GGA-PBEsol predicts that an orthorhombic CoSi(100) slab (Pnma) (d_slab = 5.3 Å) has a density of states within about 0.2 eV of the Fermi level of 0.891 states/eV per atom, a spin polarisation near the Fermi level of -34.66 % and a largest spin moment on one atom of 0.881 μB.
r²SCAN gives an orthorhombic TaPt(001) slab (Cmcm) (d_slab = 13.4 Å) a surface energy of 2.5 J/m².
HSE gives a tetragonal LaAgOSe(100) slab (P4/nmm) (d_slab = 10.2 Å) a surface energy of 0.8 J/m².
DFT-LDA gives a trigonal SrCa2N2(11-20) slab (P-3m1) (d_slab = 11.8 Å) an ionization potential of 3.1 eV.
r²SCAN+D4+SOC predicts that monoclinic BaSI (C2/m) (remark: doubtful) has a mean electron effective mass of 0.76 electron masses.
HSE predicts that a Ca_Sr center (15-fold site) in triclinic Sr3PtSn3 (P-1) (site fraction 1/12) has a density of states within about 0.4 eV of the Fermi level of 0.329 states/eV per atom.
r²SCAN gives a monoclinic Hg3Zn2Te5(100) slab (C2) (d_slab = 5.0 Å) a surface energy of 0.3 J/m².
r²SCAN gives an orthorhombic SrAgAl2Si(100) slab (Imm2) (d_slab = 4.2 Å) a mean distance to the nearest neighbour of 2.640 Å, a distance between the film's outermost nuclei of 2.359 Å and a shortest distance between two atoms of 2.471 Å.
r²SCAN-L predicts that tetragonal PtNiRu2 (P4mm) (remark: doubtful) has a density of states within about 0.4 eV of the Fermi level of 1.181 states/eV per atom.
r²SCAN gives a Cu_Co center in hexagonal Mo2Ir3Co3 (P-6m2) (site fraction 1/9) a density of states within about 0.4 eV of the Fermi level of 0.581 states/eV per atom, a spin polarisation near the Fermi level of -5.82 %, a net spin moment of the cell of 10.59 μB and a largest spin moment on one atom of 1.631 μB.
r²SCAN predicts that a (11-20) film of BaLaPd2Ga2 (about 9 Å thick) has a density of states within about 0.2 eV of the Fermi level of 0.677 states/eV per atom.
r²SCAN predicts that a neutral N interstitial in In3N2P (P1) (24-atom cell) has a largest shift of a host atom of 0.638 Å.